DFT results

compound; symmetry; case; theory; remark; result
hydroxyl-covered monoclinic HfO2(-111) with OH densities of 2.3 nm⁻² (terminal) and 2.3 nm⁻² (bridging); -; "surface O atom (bonded to Hf, and to Hf of the adsorbate; accepting an H bond from O; level with the adsorbate-free surface's top heavy atom) beside the adsorbed product of the step O-Hf(NEtMe)3* + H2O → O-Hf(NEtMe)2(OH)* + HNEtMe (earlier: Hf(NEtMe)4 binds at O-H and loses NEtMe as HNEtMe), coverage 0.76 per nm²"; r2SCAN+rVV10; the product may have lower forms; "bond length O-Hf 2.07 Å; bond length O-Hf (to the adsorbate) 1.90 Å; hydrogen-bond length from H to its acceptor (accepted from O) 1.91 Å"
non-crystalline Si3N4 with 4.3 surface NH2 and 4.3 surface NH per square nanometer; -; "reaction OctSH → C8H17S* + H* (by S-H scission, opening one of the surface's Si-N bonds; OctSH = 1-octanethiol), 2.33 nm² cell, gas at 10 Pa"; transition-state theory on r2SCAN+rVV10; "this method missed its lab check on sticking probabilities; its edge-sharing tetrahedra may be unusually reactive; one patch of a glass that a learned potential made; the slab has a lower form; with estimated vibrations"; "log10 of the prefactor of the reaction from the adsorbed state in s⁻¹ (250 °C) 11.8; log10 of the rate constant of the reaction from the adsorbed state in s⁻¹ (250 °C) 2.2"
substitutional Sb at the Co site 0.9 Å below the Co/Si-terminated CoSi(100) surface; -; Sb relaxes off the site; r2SCAN+rVV10 on rescaled rev-vdW-DF2 geometries; "the same calculation in rev-vdW-DF2 missed its lab check on pure metals; the slab may have a lower magnetic state; reference state: metastable, as a structure with a displaced host atom lies over 1 eV lower"; segregation energy (from the like site 4.3 Å deep, negative if this site is favored) -5.95 eV
a free-standing (001) film of 6 cation layers cut from anatase (I41/amd) TiO2; -; 2×2 cell, with 2 × (O added as a peroxide) on each face per 57 Å² cell; r2SCAN+rVV10; not checked against measurements; "change from the bulk in the spacing between cation layers 1 and 2 (counted from the surface, mean of both faces) -0.9 %; change from the bulk in the spacing between cation layers 2 and 3 (counted from the surface, mean of both faces) 0.2 %; change from the bulk in the spacing between cation layers 3 and 4 (counted from the surface, mean of both faces) -0.1 %"
interstitial Na in Si-rich a-SiN:H (13 at.% H); -; charge 0, mean over cells; HSE06 on r2SCAN geometries; "not checked against measurements; the glass is a bond-switching model; charge or spin leaves the guest in some cells; a lower path may be missing"; barrier to migrate 10 Å from its lowest site 2.36 eV
amorphous phase of InGaZnO4 (270 K/ps quench); -; "In atom (with a share of the trapped electrons; neighbours O at 2.17, 2.24, 2.26, 2.26 and 2.49 Å; nearest metal In at 2.95 Å; 4.81 Å from the defect) at an O vacancy holding one H (charge -1; as H on metal; the missing O was bonded to 2 In and 1 Ga; nearest metals Ga at 1.6 Å, In at 2.1 Å, In at 2.7 Å, Ga at 3.5 Å and Ga at 3.6 Å)"; r²SCAN; "a learned potential made the glass; it may ionize in a larger cell; metals trap two of the electrons, and in HSE06 such forms are almost never as stable as charge +1"; gain of s electrons in the atom's sphere (relative to the same atom without the defect) 0.07
neutral Nb atom interacting with a neutral Hg atom in vacuum; -; lowest electronic state found, classical scattering by the repulsive part of the potential, Hg striking Nb at rest, by laboratory energy; scalar-relativistic r2SCAN; not checked against measurements; "nuclear stopping cross section (at 316 eV) 743 eV Å²; nuclear stopping cross section (at 948 eV) 1440 eV Å²; nuclear stopping cross section (at 3159 eV) 2780 eV Å²; nuclear stopping cross section (at 9477 eV) 4650 eV Å²"
In-Ga-Zn oxide (amorphous, 1:3:6 metal atomic ratio); -; "Zn atom (neighbours O at 1.99, 2.04 and 2.06 Å; H at 1.71 Å; nearest metal Ga at 3.13 Å; 1.71 Å from the defect) at an O vacancy holding one H (charge 0; as H on metal; the missing O was bonded to 4 Zn; nearest metals Zn at 2.0 Å, Zn at 2.0 Å, Zn at 2.0 Å, Zn at 2.2 Å and Zn at 3.2 Å)"; r²SCAN; "a learned potential made the glass; it may ionize in a larger cell; this form is never the stable one in HSE06"; "net s spin on the atom (in its PAW sphere) -0.004 electrons; net p spin on the atom (in its PAW sphere) 0.001 electrons; net d spin on the atom (in its PAW sphere) 0.008 electrons"
Pca21-phase HfO2 doped with 12.5% Y and 6.25% Ce (cation-site basis) and containing 3.12% compensating O vacancies (O-site basis); -; stress-free, one quasi-random Hf26Y4Ce2O62 cell, lowest unconstrained path found for polarization reversal in 32 formula units; HSE06 on r2SCAN+rVV10 geometries; "not checked against measurements; the polar phase is strongly distorted"; switching barrier 71.2 meV per formula unit
amorphous Ga-Zn mixed oxide with a molar Ga-to-Zn ratio of 1:2; -; "O atom (bonded to 1 Ga and 2 Zn; 3.52 Å from the defect) at interstitial H (charge +1; as a hydroxyl; nearest metals Zn at 2.5 Å, Zn at 2.7 Å, Zn at 2.8 Å, Ga at 2.8 Å and Ga at 3.1 Å)"; r²SCAN; "not checked against measurements; a learned potential made the glass; includes a lasting rearrangement of the glass; without the cell's charged background, about 0.2 eV higher per unit of positive charge; with the core hole its sign may differ"; "initial-state O 1s binding-energy shift (relative to its element's mean in the defect-free film) -0.64 eV; initial-state O 1s binding-energy shift (relative to the same atom without the defect) -0.14 eV"
polar Pca2₁ HfO2 containing La on 6.25% of cation sites together with compensating O-site vacancies on 1.56% of O sites; -; (111) film at +1% biaxial strain, one quasi-random Hf30La2O63 cell, single domain, axis 1 the long one and 3 along the polarization as counted from fluorite; LDA; not checked against measurements; "elastic constant C44 87 GPa; elastic constant C55 81 GPa; elastic constant C66 116 GPa"
nitrided SiO2 on Si0.75Ge0.25(110) strained to Si; -; model's 2 Ge atoms bonded to two Ge and two Si in the Si0.75Ge0.25 in a stack; PBEsol on HSE06 geometries; "atoms' shifts narrowly missed their lab check; one small model of the interface"; "mean initial-state Ge 2p binding-energy shift (relative to the mean line inside the Si0.75Ge0.25) 0.05 eV; lowest initial-state Ge 2p binding-energy shift (relative to the mean line inside the Si0.75Ge0.25) 0.03 eV; highest initial-state Ge 2p binding-energy shift (relative to the mean line inside the Si0.75Ge0.25) 0.07 eV"
rutile tin dioxide; P4_2/mnm; Si_Sn, neutral, 1e20 defects/cm³, 300 K, relaxation-time approximation; PBEsol (partly with r2SCAN force constants) + T-matrix and Boltzmann transport; the same calculation in r2SCAN missed its lab check; "phonon frequency (below which 50% of the heat is carried) 2.6 THz; phonon mean free path (below which 50% of the heat is carried) 67 nm"
gaseous guan; -; name: the neutral radical of the N,N'-diisopropyl-2-dimethylamidoguanidinato ligand; ωB97M-V//ωB97X-D3(BJ); -; adiabatic electron affinity 2.02 eV
gaseous AlF3(PMe3); -; name: trifluoro(trimethylphosphine)aluminium; ωB97M-V//ωB97X-D3(BJ); -; change in the cation's energy on relaxing from the neutral's geometry (the cation is in loosely held pieces) -1.57 eV
clean, flat fcc Ir(331) surface; -; primitive surface cell; PBEsol + Boltzmann transport; the same calculation in r2SCAN missed its lab check; "diffuseness 1 - p of electron scattering (share of drift momentum lost, 0 if specular) 0.807; added resistivity times thickness per surface of a thick film (averaged over current directions) 5.40 μΩ cm nm; added resistivity times thickness per surface of a thick film (current along [1-10]) 3.31 μΩ cm nm; added resistivity times thickness per surface of a thick film (current along [11-6]) 7.47 μΩ cm nm; diffuseness 1 - p of electron scattering (share of drift momentum lost, 0 if specular) (before relaxation) 0.745; added resistivity times thickness per surface of a thick film (if it were fully diffuse) 6.68 μΩ cm nm"